PBEsol on r²SCAN geometries run on WSi2 [I4/mmm], Ru diffusing interstitially (remark: not checked against measurements; may not be converged with the cell's size) finished: transition-state solution energy of Ru, highest saddle, vs. elemental bulk Ru = 8.17 eV
r2SCAN run on TiB2 [P6/mmm], Si migration by the interstitial mechanism (remark: not checked against measurements; may not be converged with the cell's size) finished: transition-state solution energy of Si, highest saddle, vs. elemental bulk Si = 11.71 eV
optB86b-vdW on r²SCAN geometries run on MoSi2 [I4/mmm], Ru diffusing interstitially (remark: not checked against measurements; may not be converged with the cell's size) finished: transition-state solution energy of Ru, highest saddle, vs. elemental bulk Ru = 7.25 eV
optB86b-vdW on r²SCAN geometries run on Zr [P6_3/mmc], Ru diffusing interstitially (remark: not checked against measurements) finished: transition-state solution energy of Ru, highest saddle, vs. elemental bulk Ru = 1.10 eV
PBEsol on r²SCAN geometries run on Ti [P6_3/mmc], Cu diffusing interstitially (remark: not checked against measurements) finished: transition-state solution energy of Cu, highest saddle, vs. elemental bulk Cu = 2.17 eV
PBEsol on r²SCAN geometries run on ZrB2 [P6/mmm], Cu migration by the interstitial mechanism (remark: not checked against measurements; may not be converged with the cell's size) finished: transition-state solution energy of Cu, highest saddle, vs. elemental bulk Cu = 9.01 eV
r2SCAN run on Ta [P4_2/mnm], Si diffusing interstitially (remark: not checked against measurements) finished: transition-state solution energy of Si, highest saddle, vs. elemental bulk Si = 2.36 eV
optB86b-vdW on r²SCAN geometries run on Nb [Im-3m], Cu diffusing interstitially (remark: not checked against measurements) finished: transition-state solution energy of Cu, highest saddle, vs. elemental bulk Cu = 3.02 eV